Computed values

According to r2SCAN+rVV10, SnTaTe2 (space group P-6m2) has a volume of 28.1 Å³ per atom. According to r²SCAN, Hf4ZrMnSb2 (space group I4/mcm) has a volume of 20.8 Å³ per atom. According to r2SCAN+rVV10, AgBaCl6Mg (space group C2) has a volume of 27.5 Å³ per atom. According to r2SCAN+rVV10, CuLa2RbS4 (space group Cmcm) has a volume of 26.1 Å³ per atom.